DFT results

RbKAs2F12 [P-1]
functional: PBE0@PBE
computed largest eigenvalue gap in the neighborhood of the Fermi level: 8.611 eV
computed occupied-unoccupied gap: 8.611 eV